At the HSE06 on r2SCAN geometries level, an O atom (of a hydroxyl; neighbours Zn at 1.95 Å (which has 4 O), Zn at 2.07 Å (4 O), Zn at 2.17 Å (4 O); H at 1.011 Å; 1.01 Å from the defect) at interstitial H (charge +1; as a hydroxyl; nearest metals Zn at 2.3 Å, Zn at 2.4 Å, Zn at 2.8 Å, Zn at 2.8 Å and Zn at 2.8 Å) in amorphous In-Zn mixed oxide with a molar In-to-Zn ratio of 1:5 (remark: such values missed their lab check; a learned potential made the glass) shows a quadrupole coupling C_Q of ¹⁷O of -4.07 MHz and a field-gradient asymmetry η of 0.59.
At the r2SCAN with semicore states level, an O atom (bonded to 1 In, 1 Ga and 1 Zn at 1.88 to 2.10 Å) in amorphous mixed oxide of indium, gallium and zinc in the atomic proportions 3:1:1 (defect-free, quenched sample 8) (remark: such values missed their lab check; a learned potential made the glass) shows a quadrupole coupling C_Q of ¹⁷O of 3.34 MHz.
At the r²SCAN level, an O atom (bonded to 2 In and 2 Ga; to 1 In and 2 Ga without the defect; 3.34 Å from the defect) at an O vacancy holding one H (charge +1; as H on metal; the missing O was bonded to 1 In and 2 Ga; nearest metals Ga at 1.8 Å, In at 1.9 Å, Ga at 2.8 Å, Ga at 3.3 Å and Ga at 3.4 Å) in amorphous In-Ga-Zn oxide (In:Ga:Zn = 2:3:1) (remark: such values missed their lab check; a learned potential made the glass) shows a quadrupole coupling C_Q of ¹⁷O of -2.34 MHz and a field-gradient asymmetry η of 0.80.
At the LAK on r2SCAN geometries level, an O atom (bonded to 4 In; 3.62 Å from the defect) at interstitial H (charge -1; as a hydroxyl; nearest metals Ga at 2.7 Å, Zn at 2.7 Å, In at 2.8 Å, In at 3.0 Å and In at 3.2 Å) in amorphous mixed oxide of indium, gallium and zinc in the atomic proportions 10:1:1 (remark: such values missed their lab check; a learned potential made the glass; it may ionize in a larger cell; metals trap two of the electrons, and in HSE06 such forms are almost never as stable as charge +1; includes a lasting rearrangement of the glass) shows a quadrupole coupling C_Q of ¹⁷O of 2.12 MHz.